Simulation summary

Crystal & Symmetry & Functional & Remark & Highest-frequency Γ mode without LO–TO splitting [cm^-1] \\
\hline
Mn2IrN & P-6m2 & PBEsol & without LO-TO splitting & 573 \\
MgAl$_2$GeO$_6$ & C2/c & PBEsol & without LO-TO splitting & 859 \\
PtPd5GeSi2 & Amm2 & PBEsol & without LO-TO splitting & 382 \\
Ba$_3$SiCl$_2$ & Immm & PET-OMAD-S+D3(BJ) (machine-learned potential) & without LO-TO splitting & 207 \\
Zr-Pd-Ni-Al compound Zr$_2$Pd$_3$NiAl$_2$ & P3m1 & MACE-MPA-0 (machine-learned potential) & without LO-TO splitting & 317 \\
Zr-Ag compound ZrAg$_5$ & P4/mmm & PET-MAD-S 1.6 (machine-learned potential) & without LO-TO splitting & 176 \\
yttrium nickel silicide (Y$_2$NiSi$_2$) & C2/m & SevenNet-l3i5 (machine-learned potential) & without LO-TO splitting & 320 \\
calcium platinum silicide (Ca$_3$Pt$_4$Si$_2$) & C2/m & PBEsol & without LO-TO splitting & 369 \\
LiSb$_3$O$_4$Cl$_2$ & Amm2 & PBEsol & without LO-TO splitting & 560 \\
Mg-Y compound Mg$_3$Y$_2$ & P4/mmm & PBEsol & without LO-TO splitting & 232 \\
Mo-Pd compound MoPd$_5$ & Cmmm & PET-MAD-S 1.6 (machine-learned potential) & without LO-TO splitting & 206 \\
calcium palladium germanide (CaPd$_4$Ge$_2$) & P4$_2$/mnm & PBEsol & without LO-TO splitting & 235 \\